Crystal	Space group	Theory	Remark	Mixing enthalpy with respect to P63mc CdS and P63mc CdO [meV/atom]
Cd2 O1 S1	Pmc21, No. 26	vdW-DF3-opt2	doubtful: it includes the strain energy of another functional's geometry	28.87